DFT results

| Formula | Space group | System | Theory | Result | lab value |
|---|---|---|---|---|---|
| LiNaO₄V₂ | Cm, monoclinic | - | r²SCAN+U | density 4.01 g/cm³; energy above competing phases 42 meV/atom; states at Fermi level 0.20 per eV per atom | - |
| RbCoMnS3 | C2221 | - | r2SCAN | density 3.38 g/cm³; energy above competing phases 54 meV/atom; cohesive energy 3.86 eV/atom | - |
| Al₂Mg₂N₅Sb | P2₁, monoclinic | - | r²SCAN+rVV10 | density 4.07 g/cm³; energy above competing phases 18 meV/atom; cohesive energy 4.81 eV/atom | - |
| La₂NiO₆W | P-1, triclinic | - | r²SCAN+U | density 8.08 g/cm³; energy above competing phases 157 meV/atom | - |
| CaB6 | Pm-3m | no spin | r2SCAN | density 2.46 g/cm³; cohesive energy 6.08 eV/atom; states at Fermi level 0.01 per eV per atom | CaB6 (Pm-3m): density 2.49 g/cm³ (298 K) |
| CsLuTe₂ | P6₃/mmc, hexagonal | - | r²SCAN+rVV10 | density 6.26 g/cm³; energy above competing phases -75 meV/atom; cohesive energy 4.17 eV/atom | - |
| KOH·4H₂O | Cmm2, orthorhombic | - | r2SCAN | density 1.77 g/cm³; energy above competing phases 30 meV/atom; cohesive energy 3.53 eV/atom | - |
| TbTe₅Tl₄ | R-3m, rhombohedral | - | r²SCAN+rVV10 | density 8.05 g/cm³; states at Fermi level 0.409 per eV per atom | - |
| CsHg₂I₅ | P321, trigonal | - | r²SCAN+rVV10 | density 5.68 g/cm³; energy above competing phases 17 meV/atom; cohesive energy 1.89 eV/atom | - |
| AgFPoSr | P4/nmm, tetragonal | - | r²SCAN+rVV10 | density 7.50 g/cm³; energy above competing phases 16 meV/atom; cohesive energy 4.15 eV/atom | - |
| As₃Be₄Rb | P4/mmm, tetragonal | - | r2SCAN | density 3.99 g/cm³; cohesive energy 3.42 eV/atom | - |
| Pt₃Rb₂Se₄ | Fmmm, orthorhombic | - | PBE | density 6.76 g/cm³; energy above competing phases -2 meV/atom; cohesive energy 3.87 eV/atom | - |
| AlCo₃Fe₄ | Im-3m, cubic | - | r2SCAN | density 7.52 g/cm³; energy above competing phases 116 meV/atom; cohesive energy 4.70 eV/atom; states at Fermi level 0.82 per eV per atom | - |
| AgCsMnO₃ | Pmma, orthorhombic | - | r²SCAN+U | density 4.40 g/cm³; energy above competing phases 169 meV/atom; states at Fermi level 0.03 per eV per atom | - |
| TlSbO3 | I4132 | - | r²SCAN+rVV10 | density 8.19 g/cm³; energy above competing phases 120 meV/atom; cohesive energy 4.05 eV/atom | - |
| U2Al3C4 | P63/mmc | - | PBE | density 8.58 g/cm³; energy above competing phases 5 meV/atom; cohesive energy 6.21 eV/atom; states at Fermi level 1.07 per eV per atom | - |
| AsO₂Rb | Pbcm, orthorhombic | - | PBE | density 3.68 g/cm³; energy above competing phases -38 meV/atom; cohesive energy 4.01 eV/atom | - |
| GaLiTe₂ | Pna2₁, orthorhombic | - | r²SCAN+rVV10 | density 4.66 g/cm³; energy above competing phases -15 meV/atom; cohesive energy 3.13 eV/atom | - |
| S₃SiTl₂ | P-1, triclinic | - | PBE | density 4.61 g/cm³; energy above competing phases -24 meV/atom; cohesive energy 3.56 eV/atom | S3SiTl2 (triclinic, P-1): density 5.57 g/cm³ (calculated from lattice parameters, X-ray) |
| BaSr2Mn6N6 | R-3 | - | r²SCAN+rVV10 | density 5.70 g/cm³; energy above competing phases 83 meV/atom; cohesive energy 4.37 eV/atom | - |
| ilmenite-type MnGeO3 | R-3 | - | r2SCAN | density 5.60 g/cm³; energy above competing phases -12 meV/atom; cohesive energy 5.02 eV/atom | MnGeO3 (orthopyroxene (enstatite type), Pbca): density 4.777 g/cm³ (X-ray lattice constants) |
| Ag3VS4 | P42/n | - | r²SCAN+rVV10 | density 4.66 g/cm³; energy above competing phases 62 meV/atom; cohesive energy 3.75 eV/atom | - |
| Li₄SmTl₅ | P4/m, tetragonal | - | r2SCAN | density 8.88 g/cm³; energy above competing phases 31 meV/atom; states at Fermi level 0.45 per eV per atom | - |
| Lu₂O₇Pb₂ | Fd-3m, cubic | - | r2SCAN | density 9.89 g/cm³; cohesive energy 5.36 eV/atom | - |
| O₅TcV₂ | C2/c, monoclinic | - | r²SCAN+U | density 5.41 g/cm³; energy above competing phases 3 meV/atom | - |
| Pb₂STe | R-3m, rhombohedral | - | PBE | density 7.68 g/cm³; energy above competing phases 23 meV/atom; cohesive energy 3.30 eV/atom | - |
| Cl₅CsLi₄ | P4/nmm, tetragonal | - | PBE | density 2.53 g/cm³; energy above competing phases 37 meV/atom; cohesive energy 3.30 eV/atom | - |
| CoF₃He | I4/mcm, tetragonal | - | r²SCAN+U | density 3.57 g/cm³; energy above competing phases 24 meV/atom | - |
| C₂F₆S | P2₁/m, monoclinic | - | r²SCAN+D4 | density 2.33 g/cm³; energy above competing phases 550 meV/atom | - |
| VBr4 | P-43m | - | r²SCAN+U | density 3.21 g/cm³; energy above competing phases 46 meV/atom | - |
| BrCl₄Rb₂Sb | P1, triclinic | - | r²SCAN+rVV10 | density 3.38 g/cm³; energy above competing phases 20 meV/atom; cohesive energy 3.03 eV/atom | - |
| TaGe2 | I4/mmm | - | r2SCAN | density 11.22 g/cm³; cohesive energy 5.38 eV/atom; states at Fermi level 0.252 per eV per atom | TaGe2 (CrSi2 type, P6222): density 11.392 g/cm³ (X-ray density) |